[harmonic transition-state theory on RPBE//rev-vdW-DF2] the reaction (CH3)2NNH2* → N(CH3)2* + NH2* on Ru(0001) precovered with 2.9 tmm per nm², 1.02 nm² cell, tmm: trimethylenemethane (remark: may be too fast, as any rise to the separated fragments isn't counted; the reactant is unbound in this method, so this means little): log₁₀ of the forward rate constant kf (s⁻¹) at 200 °C = 4.4, log₁₀ of the forward rate constant kf (s⁻¹) at 300 °C = 5.8, log₁₀ of the forward rate constant kf (s⁻¹) at 400 °C = 6.8
[harmonic transition-state theory on RPBE//rev-vdW-DF2] dissociation of adsorbed CH3CH2I to adsorbed CH3CHI and H on Rh(111) with 1.9 preadsorbed acetylacetonate ligands per nm², 1.57 nm² cell, acac: acetylacetonate (remark: the reactant is unbound in this method, so this means little): log₁₀ of the forward rate constant kf (s⁻¹) at 200 °C = 2.0, log₁₀ of the forward rate constant kf (s⁻¹) at 300 °C = 3.8, log₁₀ of the forward rate constant kf (s⁻¹) at 400 °C = 5.0
[harmonic transition-state theory on RPBE//rev-vdW-DF2] IrCl(CO)3* dissociation into IrCl(CO)2* and CO* on Al-precovered Ir(111) (11.6 Al/nm²), A = 1.03 nm² (remark: the surface itself rearranges; an adsorbed state may be short-lived; it may split as it lands; the search may have missed a lower arrangement of the layer; the path may rise further; only an estimate, as no saddle converged; may be too fast, as any rise to the separated fragments isn't counted; further bonds break past the saddle): log₁₀ of the forward rate constant kf (s⁻¹) at 200 °C = -4.5, log₁₀ of the forward rate constant kf (s⁻¹) at 300 °C = -1.6, log₁₀ of the forward rate constant kf (s⁻¹) at 400 °C = 0.5